Calculated properties

r²SCAN predicts that the (11-20) surface of CsNa5Bi2 in P3m1 (5.4 Å film) has an ionization potential of 2.5 eV.
optB88-vdW predicts that the (110) surface of Pt2Au in I4/mmm (4.0 Å film) has a density of states within about 0.2 eV of the Fermi level of 1.797 states/eV per atom.
PBEsol+D3 predicts that a neutral Cs vacancy in Cs₃PS₃ in R3m (relative to the pure elements, supercell of 28 atoms) (remark: doubtful: it includes the strain energy of another functional's geometry) has a formation energy of 2.6 eV.
r2SCAN+rVV10 gives the (010) face of PtIr₂ in Cmcm (11.6 Å thick film) a density of states within about 0.2 eV of the Fermi level of 1.014 states/eV per atom.
LDA predicts that Sc3CAs in Cmcm has a density of states within about 0.4 eV of the Fermi level of 0.772 states/eV per atom.
TASK predicts that a two-dimensional structure of GaRhSe₃ in P2₁/m (2L) has an electron affinity of 4.5 eV.
MS1 predicts that tetragonal CeC2 in I4/mmm (remark: doubtful: the average over energy may be far from the value at the Fermi level itself, and can even change the other way) has a density of states within about 0.2 eV of the Fermi level of 1.252 states/eV per atom.
DD-RSH-CAM gives a neutral La-on-Y antisite defect in LuYLa₂O₆ in P2₁/c (40 atoms/cell) a theoretical widest gap near the Fermi level of 7.525 eV and a theoretical gap between filled and empty levels of 7.525 eV.
r2SCAN+SOC gives Ga substituting for Al in IrCuAl2 in Fm-3m (1 in 16) a density of states within about 0.4 eV of the Fermi level of 0.358 states/eV per atom.
r²SCAN gives Sb substituting for Te (site 1 of 3) in a sheet of W2SeTe3 (1 in 18) a lattice constant a of 3.492 Å, a lattice constant b of 6.051 Å, a height between the outermost atoms of 3.764 Å, a mean distance from the doped site to its 3 nearest neighbours of 2.774 Å and a change in area per atom of -0.148 %.
r²SCAN predicts that Se incorporated on the O sublattice (site 1 of 9) in breyite (calcium metasilicate) (substitution level 1/36) has a theoretical widest gap near the Fermi level of 4.351 eV and a theoretical gap between filled and empty levels of 4.351 eV.
r2SCAN+SOC gives a neutral Al vacancy in AlRh₄La₂Ge₃ in P4̄m2 (40 atoms/cell) a density of states within about 0.4 eV of the Fermi level of 0.592 states/eV per atom.
PBEsol gives Zr2AuZn in P4/mmm a density of states within about 0.4 eV of the Fermi level of 0.942 states/eV per atom.
PBEsol predicts that ZrPdSi in P-62m has a formation energy of -1.0 eV/atom.
PBEsol gives a neutral Co vacancy in Co₂LaBP in I4mm (relative to the pure elements, supercell of 25 atoms) a formation energy of 2.2 eV.
r²SCAN predicts that the (100) face of LaBa₄O₅ in I4 (8.5 Å thick film) has a mean distance to the nearest neighbour of 2.425 Å, a distance between the film's outermost nuclei of 8.326 Å and a shortest distance between two atoms of 2.248 Å.
MACE-MPA-0 (machine-learned potential) gives NiPd5Sn8 in P1 a volume of 21 Å³/atom.
HSE06 predicts that a neutral Zr-on-Sc antisite in Sc2ZrGa9 in P4/mmm (24-atom cell) (remark: doubtful) has a density of states within about 0.4 eV of the Fermi level of 0.339 states/eV per atom.
HISS gives the (100) face of GaIn₂P₂Sb in I4̄m2 (4.2 Å thick film) a theoretical band gap of 1.4 eV.
HSE06 predicts that the neutral In self-interstitial in Al₅InAs₆ in R3 (24 atoms/cell) (remark: doubtful) has a net spin moment of the cell of 0.250 μB and a largest spin moment on one atom of 0.013 μB.
BEEF-vdW predicts that the (11-20) surface of CdHgZn3Te5 in R3m (8.8 Å film) (remark: doubtful: it includes the strain energy of another functional's geometry) has a surface energy of 0.2 J/m2.
vdW-DF2 predicts that neutral interstitial O in Ir₂Fe in P2₁/m (24 atoms/cell) has a density of states within about 0.4 eV of the Fermi level of 1.015 states/eV per atom, a spin polarisation near the Fermi level of -1.27 %, a net spin moment of the cell of 1.612 μB and a largest spin moment on one atom of 2.497 μB.
r²SCAN predicts that the (001) face of Cr₂V in I4/mmm (17.2 Å thick film) (remark: doubtful) has a density of states within about 0.2 eV of the Fermi level of 0.686 states/eV per atom, a spin polarisation near the Fermi level of -12.05 % and a largest spin moment on one atom of 2.990 μB.
BEEF-vdW gives Bi incorporated on the S sublattice in gadolinium fluorosulfide in P4/nmm (substitution level 1/8) (remark: doubtful) a net spin moment of the cell of 56.56 μB and a largest spin moment on one atom of 6.791 μB.